Computed values

compound	system	method	remark	result
α-cristobalite SiO2(101) with 4.9 single silanols per nm²	band of the Si-O stretch of OH bonded to In and Si (mixed with the motion of the slab's own bonds; one mode per cell) at the reacting site after the step O-H* + InMe3 → O-InMe2* + CH4, 1.6 nm² cell	r2SCAN+rVV10	the product may have lower forms	d_avg of the bonds involved in the stretching mode 1.660 angstrom; bond-parallel Cartesian force constant k∥ between the two bonded atoms 21.0 eV/Å²; relative contribution of the named vibration to the band 70 %
clean Si(001)-2×1	band of the Ge-B stretch of BH2 bonded to Ge (one mode per cell) at the reacting site after the step BH3(g) → BH2* + H* (at neighbouring atoms of two dimers in one row (bare Si and bare Ge)), 2.4 nm² cell	r2SCAN+rVV10	the product may have lower forms	d_avg of the bonds involved in the stretching mode 2.002 angstrom; bond-parallel Cartesian force constant k∥ between the two bonded atoms 11.9 eV/Å²